First-principles data

ScAl (Pm-3m, #221), vacancy-mediated migration of titanium, on the Sc sublattice, in a pair with one Sc vacancy
functional: PBEsol on r2SCAN geometries
remark: the same calculation in r2SCAN missed its lab check; the whole cell distorts, so it may depend on the cell's size
activation energy for diffusion with a frozen-in vacancy concentration: 1.71 eV

NbSi2 (P6222), Cu migration by the vacancy mechanism, on Si's site, paired with a vacancy of Si
functional: RPBE on r2SCAN geometries
remark: the same calculation in r2SCAN missed its lab check
activation energy for diffusion with a frozen-in vacancy concentration: 0.80 eV

palladium silicide (P-62m, #189), vacancy-mediated migration of lithium, on the Pd sublattice, in a pair with one Pd vacancy
functional: DFT (r2SCAN)
remark: this method missed its lab check; the whole cell distorts, so it may depend on the cell's size
activation energy for diffusion with a frozen-in vacancy concentration: 1.12 eV

diniobium nitride (P-31m, #162), vacancy-mediated migration of lanthanum, on the Nb sublattice, in a pair with one Nb vacancy
functional: DFT (r2SCAN)
remark: this method missed its lab check
activation energy for diffusion with a frozen-in vacancy concentration: 2.76 eV

Ru2Al3 (I4/mmm, #139), vacancy-mediated migration of iron, on the Al sublattice, in a pair with one Al vacancy
functional: RPBE on r2SCAN geometries
remark: the same calculation in r2SCAN missed its lab check; an upper bound
activation energy for diffusion with a frozen-in vacancy concentration: 0.66 eV

niobium trialuminide (I4/mmm, #139), vacancy-mediated migration of nickel, on the Al sublattice, in a pair with one Al vacancy
functional: optB86b-vdW on r2SCAN geometries
remark: the same calculation in r2SCAN missed its lab check
activation energy for diffusion with a frozen-in vacancy concentration: 1.92 eV